Computed values

formula & space group & case & method & remark & highest stable charge [e] & lowest stable charge [e] \\
\hline
ordered Ga$_{0.25}$Al$_{0.75}$P & #215 & $\mathrm{Ar_{i}}$ center, alloy with ordered site occupancies & HSE06 & the carriers may be the host's own; a lower state may be missing; this method missed its lab check & 2 & 0.00 \\
ordered Mg$_{0.25}$Zn$_{0.75}$Se & #215 & $\mathrm{Cu_{Zn}}$ center, alloy with ordered site occupancies & DD-RSH-CAM & this method missed its lab check & 0.00 & -1 \\